compound, space group, system, functional, result
C2 Hf1, P6/mmm, -, GGA-PBE, basal-plane ρλ 6.509 10⁻¹⁶ Ω m²; out-of-plane (c-axis) ρλ product 10.18 10⁻¹⁶ Ω m²
Al1 Fe1 Pt1 Rh1, Pmmm, P = 4.5 GPa, GGA-PBEsol, lattice parameter a 3.361 angstrom; b 3.969 angstrom; unit-cell edge length c 3.970 angstrom; crystal density 11.94 g/cc; mean nearest-neighbour distance 2.601 angstrom; min. Rh–1NN distance 2.601 angstrom